Simulation summary

compound; space group; case; method; formation energy E_f [eV]
Ta2ZrBa3O9; P4/mmm; neutral O-site vacancy (V(O)) (site 3 of 4), 30-atom cell, from the pure elements; MACE-MPA-0 (machine-learned potential); 5.82